DFT results

r2SCAN+rVV10 run on ThIrAl (P31m), Fe-for-Ir substitution (next to 3 Al and 6 Th), substitution level 1/9 finished: density of states within about 0.4 eV of the Fermi level = 0.635 states/eV per atom
TASK run on Hf2Zr3Se10 (C2/m), sheet, 1 layer finished: ionization potential = 6.0 eV
DFT-r2SCAN run on ScPdGa(11-20) (P-6m2), slab thickness = 10.9 Å finished: work function = 4.4 eV
r2SCAN+rVV10 run on Pd3In7 (Im-3m), Ni substituting for Pd, 1 in 12 finished: substitution energy = 1.0 eV
PBEsol+DMFT run on beta-digallium triselenide, Cr-for-Ga substitution (site 2 of 2), substitution level 1/12 finished: largest lasting moment of a d shell in the paramagnet = 3.313 μB, largest instantaneous moment of a d shell = 3.508 μB
PBEsol+SOC run on KUF6 (R-3) finished: magnetic moment = 0.1 μB/atom
r2SCAN-L run on MoPdRh7 (Imm2) (remark: doubtful: it includes the strain energy of another functional's geometry) finished: energy of mixing from MoPd8 and MoRh8 in the I4/mmm structure = 14.48 meV/atom
DFT-r2SCAN run on BaAu2VSe4(001) (I222), slab thickness = 8.3 Å finished: electron affinity = 5.1 eV
MACE-MPA-0 (machine-learned potential) run on ordered InSb0.75P0.25 (P-43m) finished: volume = 34 Å³/atom
DFT-HSE06 run on Au2SnSb (R-3m), (11-20) surface, 6.1 Å film finished: calculated band gap = 0.0 eV
DFT-HSE06 run on ordered Hf0.75Zr0.25C (Pm-3m), neutral Zr monovacancy, 32-atom supercell (remark: doubtful: the cell's symmetry or starting geometry may have kept it from a lower structure) finished: density of states within about 0.4 eV of the Fermi level = 0.188 states/eV per atom
DFT (LDA) run on stannite-type silver zinc tin sulfide, Pt-for-Ag substitution, substitution level 1/8 (remark: doubtful: it includes the strain energy of another functional's geometry) finished: substitution energy = 0.9 eV
r2SCAN+SOC run on Y3TaPd12 (P4/mmm), neutral Y-on-Pd antisite defect (site 4 of 5), vs. pure elements, 32 atoms/cell (remark: doubtful: it includes the strain energy of another functional's geometry) finished: formation energy = 1.5 eV
r2SCAN+D3(BJ) run on ordered In0.8Ga0.2P (I-4m2) finished: hole mass (harmonic mean over directions) = 0.191 m_e
r2SCAN-L run on CsNaHgF6 (P312), neutral interstitial O atom, 27-atom supercell finished: density of states within about 0.4 eV of the Fermi level = 0.412 states/eV per atom
PET-MAD-S 1.6 (machine-learned potential) run on La6In2Al (P-62m) finished: lowest optical phonon at the zone centre (negative if imaginary) = 55.25 cm⁻¹
PBE0 run on Zn2SeTe (P3m1) finished: calculated widest gap near the Fermi level = 2.185 eV, calculated gap between filled and empty levels = 2.185 eV [expt.: ZnSe0.5Te0.5 (alloy, F-43m): band gap 2.12 eV]
DFT-r2SCAN run on ordered Mg0.25Cd0.5Hg0.25Te, (11-20) film, thickness ≈ 9 Å, S substituted for the outermost Te finished: ionization potential = 5.7 eV
optB88-vdW run on Hf2TaSe3Te3 (Cm), neutral Te vacancy (next to 2 Hf and 1 Ta), 27-atom cell, from the pure elements (remark: doubtful: it includes the strain energy of another functional's geometry) finished: formation energy = 2.7 eV
DFT-r2SCAN run on TaNbCrRu, (110) film, about 11 Å thick, with Ti for the outermost Cr finished: work function = 4.5 eV
DFT-HSE06 run on Nb2Cu, (001) film, thickness ≈ 9 Å, Zr substituted for the outermost Nb finished: work function = 4.1 eV
B3LYP run on Ge3Si11 (Cm), neutral Si-on-Ge antisite defect (site 3 of 3), 28-atom supercell finished: calculated widest gap near the Fermi level = 1.778 eV, calculated gap between filled and empty levels = 1.778 eV
DFT-PBEsol run on MnNi2Zn (P4/mmm), neutral Ni monovacancy, 32-atom supercell (remark: doubtful: it relaxed to a cell whose proportions differ from the given one's by over 8%) finished: density of states within about 0.4 eV of the Fermi level = 0.516 states/eV per atom, spin polarisation near the Fermi level = -15.85 %, net spin moment of the cell = 36.52 μB, largest spin moment on one atom = 3.526 μB
DFT-PBEsol run on KFeAs(100) (P4/nmm), slab thickness = 7.7 Å finished: density of states within about 0.2 eV of the Fermi level = 0.712 states/eV per atom, spin polarisation near the Fermi level = -18.46 %, largest spin moment on one atom = 1.808 μB
HSE06+D3 run on CuC4N2H4Cl2 (C2/m), sheet, 3 layers finished: calculated band gap = 2.9 eV
PET-OMat-S (machine-learned potential) run on LaPd2Sn2(110) (C2/m), slab thickness = 13.0 Å finished: surface energy = 0.9 J/m2
PET-OMat-S (machine-learned potential) run on RuCuAl3 (I4mm) finished: formation energy = -0.4 eV/atom
DFT-PBEsol run on monoclinic lanthanum oxyorthosilicate, Sc-for-La substitution (8-fold site), substitution level 1/8 finished: substitution energy = 1.3 eV
DFT-r2SCAN run on AgBGeO4(100) (I-4), slab thickness = 4.9 Å finished: electron affinity = 3.1 eV
DFT-PBEsol run on Ca2Pt3CuAs4 (P-4m2), neutral As monovacancy (site 3 of 3), vs. pure elements, 30 atoms/cell finished: formation energy = 2.6 eV
DFT-r2SCAN run on ordered Al1.5Ga0.5SSe2 (P1) finished: bulk modulus = 33 GPa
PET-OMat-S (machine-learned potential) run on YbHg2 (P6/mmm) finished: lowest optical phonon at the zone centre (negative if imaginary) = 11.18 cm⁻¹